Computed values

Within DFT (r2SCAN), S substituting for Sc at the metastable form of the coincidence interface of Al3Sc(111) with N-terminated wurtzite AlN(000-1) (solute on an Sc site 1.2 Å from the interface, one per 1.16 nm², 4:13 cell match, 13.9° rotation, AlN strain 3.2% and 3.2%) (remark: not checked against measurements; an idealized interface, with no sites tried inside the AlN; the clean interface may be only metastable; the solute relaxes over 1 Å off that site) is found to have a solute binding energy relative to a substitutional site in bulk Al3Sc, negative if bound of -2.64 eV. Within RPBE, Ti substituting for Sc at the Σ5 (210)[001] symmetric tilt grain boundary in L12 Al3Sc (one solute atom per 1.12 nm²) (remark: not checked against measurements) is found to have a minimum segregation energy over all sites, relative to a substitutional site in bulk Al3Sc (negative if bound) of -0.05 eV. Within DFT (r2SCAN), aluminum substituted for scandium at the coincidence-site-lattice (CSL) interface of Al3Sc(111) and Ti(0001) (substituting for Sc 3.6 Å from the interface plane, one antisite atom per 0.87 nm², matched at 1:4 surface cells, rotated by 0°, Ti strained by -1.6% and -1.6%) (remark: not checked against measurements; an idealized interface, with no sites tried inside the Ti) is found to have a solute binding energy relative to a substitutional site in bulk Al3Sc, negative if bound of 0.00 eV. Within rev-vdW-DF2, Al substituting for Sc at the coincidence interface of Al3Sc(111) with two sheets of graphene (antisite coverage 1 atom per 0.87 nm², 3 surface cells matched to 16, twisted by 30°, graphene lattice strained 1.8% and 1.8%) (remark: not checked against measurements; an idealized interface, with no sites tried inside the graphene) is found to have a minimum segregation energy over all sites, relative to a substitutional site in bulk Al3Sc (negative if bound) of -0.86 eV. Si on the Al site at the coincidence interface between Al3Sc(111) and O-terminated α-quartz SiO2(0001) (0.87 nm² of interface per solute atom, surface cell ratio 3:4, relative rotation 30°, residual SiO2 strain 1.7% / 1.7%) was studied in DFT (r2SCAN) (remark: not checked against measurements; an idealized interface, with no sites tried inside the SiO2; the partner has distorted; a lower structure may exist), where its minimum segregation energy over all sites, relative to a substitutional site in bulk Al3Sc (negative if bound) equals -0.68 eV. Within DFT (r2SCAN), aluminum on Sc sites in the Al3Sc(111) / Ta-terminated WC-type TaN(0001) coincidence interface (one antisite atom per 0.87 nm², 1:4 coincidence of surface cells, 0° rotation, TaN strained by -1.6% and -1.6%) (remark: not checked against measurements; an idealized interface, with no sites tried inside the TaN) is found to have a minimum segregation energy over all sites, relative to a substitutional site in bulk Al3Sc (negative if bound) of -0.94 eV. Within RPBE, chlorine substituted for aluminum at the coincidence-site-lattice (CSL) interface of Al3Sc(111) and Ru(0001) (1 solute per 0.87 nm², 3:13 surface unit cell match, twist angle 16.1°, Ru strain 2.7% and 2.7%) (remark: not checked against measurements; an idealized interface, with no sites tried inside the Ru; the two sides sheared, so it depends on the coverage) is found to have a minimum segregation energy over all sites, relative to a substitutional site in bulk Al3Sc (negative if bound) of -0.79 eV. Within DFT (r2SCAN), Cl-for-Sc substitution at the CSL interface of Al3Sc(111) and Ti-terminated TiN(111) (solute on an Sc site 0.5 Å from the interface, one per 0.87 nm², 1:4 cell match, 0° rotation, TiN strain -3.4% and -3.4%) (remark: not checked against measurements; an idealized interface, with no sites tried inside the TiN) is found to have a solute binding energy relative to a substitutional site in bulk Al3Sc, negative if bound of -2.08 eV.